Relaxed structures from a DFT study of the aqueous equilibrium [Ga(H2O)6]³⁺ + C6H8N3O2⁻ ⇌ [Ga(C6H8N3O2)(H2O)3]²⁺ + 3 H2O; ligand, in any protonation state: L-histidinate

They can include metastable forms and fragments. Learned potentials proposed many of the starting structures.

A dissolved species (6 C, 1 Ga, 14 H, 3 N and 5 O atoms, charge +2, singlet), relaxed in B3LYP-D4 in a continuum of water:
29
pbc="F F F"
Ga 0.315 0.269 -1.065
N 0.402 -1.72 -0.594
C -0.872 -1.973 0.124
C -0.733 -1.571 1.601
C -0.392 -0.129 1.851
C -0.481 0.578 3.024
N -0.006 1.842 2.753
C 0.351 1.907 1.464
N 0.132 0.726 0.885
C -1.992 -1.176 -0.577
O -1.606 -0.139 -1.252
O -3.165 -1.522 -0.453
H 1.21 -1.986 -0.022
H 0.451 -2.287 -1.446
H -1.134 -3.038 0.078
H 0.048 -2.215 2.041
H -1.669 -1.819 2.121
H -0.834 0.288 4.009
H 0.746 2.793 0.976
O 2.302 0.686 -1.066
O -0.011 2.196 -1.606
O 0.631 -0.181 -3.056
H 0.061 2.612 3.418
H 2.751 0.67 -0.202
H 2.863 0.179 -1.679
H -0.858 2.361 -2.056
H 0.679 2.617 -2.149
H -0.167 -0.507 -3.509
H 0.979 0.539 -3.611

A dissolved species (6 C, 1 Ga, 16 H, 3 N and 6 O atoms, charge +2, singlet), relaxed in B3LYP-D4 in a continuum of water:
32
pbc="F F F"
Ga -1.023 -0.166 -0.589
N 0.23 -1.773 -0.39
C 1.473 -1.66 0.426
C 2.262 -0.406 0.017
C 1.608 0.875 0.423
C 2.134 1.957 1.081
N 1.106 2.866 1.214
C -0.004 2.355 0.668
N 0.265 1.146 0.175
C 1.201 -1.711 1.946
O 0 -1.702 2.364
O 2.209 -1.775 2.676
H -0.323 -2.569 -0.052
H 0.505 -2.029 -1.344
H 2.097 -2.538 0.203
H 2.405 -0.433 -1.076
H 3.26 -0.45 0.471
H 3.135 2.148 1.457
H -0.966 2.858 0.641
O -1.919 -0.644 1.124
O -2.428 1.29 -0.846
O -0.294 0.213 -2.475
O -2.305 -1.475 -1.549
H -1.181 -1.088 1.701
H -0.008 1.127 -2.653
H -2.937 -1.915 -0.954
H -2.391 1.77 -1.692
H 1.171 3.782 1.657
H -2.834 -1.105 -2.278
H -3.353 1.01 -0.729
H -0.817 -0.065 -3.246
H -2.277 0.106 1.629

A dissolved species (6 C, 1 Ga, 16 H, 3 N and 6 O atoms, charge +2, singlet), relaxed in B3LYP-D4 in a continuum of water:
32
pbc="F F F"
Ga -0.805 0.33 -0.817
N 0.827 1.533 -0.387
C 1.922 1.025 0.482
C 1.341 0.484 1.8
C 0.54 -0.77 1.658
C 0.602 -1.926 2.395
N -0.355 -2.767 1.873
C -0.968 -2.152 0.854
N -0.451 -0.934 0.697
C 2.859 0.003 -0.181
O 3.954 -0.181 0.341
O 2.509 -0.651 -1.256
H 0.457 2.378 0.061
H 1.219 1.859 -1.278
H 2.574 1.873 0.733
H 2.164 0.299 2.502
H 0.721 1.285 2.237
H 1.235 -2.208 3.232
H -1.76 -2.592 0.254
O -2.559 -0.627 -1.304
O -1.95 1.474 0.479
O -1.342 1.835 -2.173
O 0.174 -0.683 -2.099
H -0.755 1.925 -2.944
H -2.481 2.197 0.104
H -2.577 -1.007 -2.199
H -0.569 -3.708 2.203
H 1.511 -0.605 -1.629
H -2.243 1.768 -2.533
H 0.128 -0.321 -2.997
H -2.533 0.991 1.089
H -3.387 -0.127 -1.197

A dissolved species (6 C, 1 Ga, 14 H, 3 N and 5 O atoms, charge +2, singlet), relaxed in B3LYP-D4 in a continuum of water:
29
pbc="F F F"
Ga 1.675 -0.069 1.147
N -0.2 0.591 1.726
C -1.192 -0.501 1.565
C -2.244 -0.191 0.479
C -1.686 0.132 -0.866
C -1.571 1.334 -1.514
N -0.956 1.083 -2.722
C -0.692 -0.218 -2.832
N -1.128 -0.809 -1.72
C -0.47 -1.833 1.297
O 0.811 -1.774 1.08
O -1.109 -2.881 1.279
H -0.132 0.86 2.712
H -0.482 1.442 1.227
H -1.735 -0.635 2.511
H -2.837 0.671 0.815
H -2.923 -1.053 0.412
H -1.876 2.332 -1.212
H -0.219 -0.71 -3.679
O 2.79 0.609 2.423
O 1.593 0.924 -0.575
O 3.275 -1.087 0.348
H -0.734 1.78 -3.434
H -1.074 -1.815 -1.552
H 2.334 1.205 3.035
H 1.174 1.803 -0.586
H 2.419 0.995 -1.087
H 3.113 -1.62 -0.45
H 4.076 -0.564 0.172

A dissolved species with 12 outer waters (6 C, 1 Ga, 38 H, 3 N and 17 O atoms, charge +2, singlet), relaxed in B3LYP-D4 in a continuum of water:
65
pbc="F F F"
Ga 0.768 -1.113 0.158
N 0.546 -3.127 0.531
C -0.822 -3.3 1.068
C -0.845 -2.963 2.569
C -0.532 -1.531 2.891
C -0.936 -0.785 3.971
N -0.376 0.463 3.815
C 0.326 0.474 2.677
N 0.263 -0.72 2.088
C -1.763 -2.372 0.283
O -1.202 -1.337 -0.246
O -2.971 -2.619 0.222
H 1.243 -3.493 1.185
H 0.648 -3.658 -0.346
H -1.166 -4.334 0.932
H -0.119 -3.633 3.061
H -1.833 -3.215 2.978
H -1.568 -1.039 4.817
H 0.847 1.345 2.291
O 2.748 -1.194 0.446
O 0.833 0.826 -0.198
O 1.085 -1.441 -1.856
H -0.537 1.312 4.389
H 3.097 -0.637 1.204
H 3.272 -0.964 -0.363
H 0.014 1.413 -0.168
H 1.485 1.213 -0.843
H 0.462 -0.908 -2.433
H 2.006 -1.192 -2.127
O -2.557 0.5 -1.638
H -2.093 -0.176 -1.081
H -3.474 0.148 -1.666
O 3.652 0.204 2.496
H 3.256 1.089 2.546
H 4.61 0.361 2.469
O -4.813 -1.049 -1.168
H -5.171 -1.598 -1.882
H -4.174 -1.632 -0.692
O -0.562 0.005 -3.403
H -0.841 -0.478 -4.196
H -1.393 0.19 -2.89
O -1.256 2.403 -0.165
H -1.903 1.842 -0.656
H -1.003 3.117 -0.805
O -2.111 3.378 2.276
H -1.797 3.037 1.403
H -2.512 4.238 2.084
O 2.562 1.915 -1.928
H 1.969 2.182 -2.678
H 2.996 2.725 -1.619
O -0.947 3.051 4.747
H -1.311 3.255 3.851
H -0.175 3.629 4.846
O 0.664 2.412 -3.769
H 0.835 2.601 -4.703
H 0.19 1.541 -3.741
O 0.53 -4.174 -2.276
H 0.794 -3.234 -2.35
H 1.283 -4.675 -2.624
O 3.615 -0.553 -2.008
H 4.391 -0.756 -2.551
H 3.426 0.414 -2.097
O -0.425 4.231 -2.001
H -1.14 4.742 -2.41
H -0.085 3.642 -2.715
